DFT results

* K2PdTe2 (space group Immm): HSE06 theoretical band gap 0.91 eV
* NbPo2 (space group C2/m): r2SCAN+rVV10 bulk modulus B 40 GPa